Computed values

## ReTa2S3Se3 (Cm, #8)
rVV10 results
DOS within ~0.2 eV of E_F: 0.393 states/eV per atom

## Pt7Cu (Fm-3m), at 2.5 GPa
HSE12 results
DOS within ~0.2 eV of E_F: 0.594 states/eV per atom

## InAuAg2 (P4/mmm, #123)
rSCAN results
DOS within ~0.2 eV of E_F: 0.271 states/eV per atom
mean magnitude of the group velocity on the Fermi surface: 13.02 10⁵ m/s

## ReV (P2_1/m, #11), +4.5% shear, axes [010] and [100]
MVS results
DOS within ~0.2 eV of E_F: 0.530 states/eV per atom
mean magnitude of the group velocity on the Fermi surface: 5.298 10⁵ m/s

## Ba2ReNiO6 (Fm-3m), on the lattice of Ba2UNiO6
HSE results
DOS within ~0.2 eV of E_F: 0.399 states/eV per atom
degree of spin polarisation around E_F: 100 %
max. atomic spin moment m_s: 1.789 Bohr magnetons
experimental value: unstrained Ba2ReNiO6 (six-layer hexagonal, P3m1): ordered moment 1.6 μB (for Ni, along c, neutron powder diffraction)

## Nb3TiC2Sn2 (P3m1)
DFT-LDA results
DOS within ~0.2 eV of E_F: 0.517 states/eV per atom

## FeAc2NaSe6 (Fm-3m, #225)
MS1 results
DOS within ~0.2 eV of E_F: 0.472 states/eV per atom
degree of spin polarisation around E_F: -64.71 %
max. atomic spin moment m_s: 2.408 Bohr magnetons

## CoCr3 (Pm-3n, #223)
DFT-LDA results
DOS within ~0.2 eV of E_F: 1.690 states/eV per atom
degree of spin polarisation around E_F: -2.60 %
max. atomic spin moment m_s: 0.249 Bohr magnetons

## GaSc2Sb (Cmcm, #63), -3.6% strain along the [001] axis, no transverse cell relaxation
GGA-PBEsol results
DOS within ~0.2 eV of E_F: 0.539 states/eV per atom
elastic strain energy: 11.26 meV per atom
uniaxial tensile stress (negative in compression): -4.591 GPa

## Rh2CoPb (I4/mmm)
r²SCAN results
remark: doubtful: it relaxed to a cell whose proportions differ from the given one's by over 8%
DOS within ~0.2 eV of E_F: 0.362 states/eV per atom
mean magnitude of the group velocity on the Fermi surface: 5.993 10⁵ m/s
degree of spin polarisation around E_F: -9.80 %
max. atomic spin moment m_s: 2.114 Bohr magnetons

## SnPdCaGe (R3m, #160), using the CaPdGaGe cell parameters
AM05 results
DOS within ~0.2 eV of E_F: 0.411 states/eV per atom
mean magnitude of the group velocity on the Fermi surface: 5.567 10⁵ m/s

## Ni2Pd2CoMn (P2/m, #10), uniaxial strain ε = -1.5% along [010]
PBEsol+SOC results
DOS within ~0.2 eV of E_F: 1.121 states/eV per atom
max. atomic spin moment m_s: 3.195 Bohr magnetons
highest atom-resolved orbital moment m_L in absolute value: 0.073 Bohr magnetons

## PtPd4Mg5 (P4/mmm, #123), +3.38% shear, axes [100] and [001]
rVV10 results
remark: doubtful
DOS within ~0.2 eV of E_F: 0.277 states/eV per atom

## BiInCuAu3 (P3m1, #156), using the Ni3CuInBi cell parameters
TM results
DOS within ~0.2 eV of E_F: 0.251 states/eV per atom

## GaBiSe2Te (P3m1), +1.6% biaxial strain in the (0001) plane, other dimensions held
DFT-LDA results
DOS within ~0.2 eV of E_F: 0.104 states/eV per atom
elastic strain energy: 4.268 meV per atom
half-trace of the in-plane stress tensor (compression negative): 1.712 GPa

## NiErAs (F-43m, #216)
N12 results
DOS within ~0.2 eV of E_F: 2.596 states/eV per atom
mean magnitude of the group velocity on the Fermi surface: 0.586 10⁵ m/s
degree of spin polarisation around E_F: -90.97 %
max. atomic spin moment m_s: 2.542 Bohr magnetons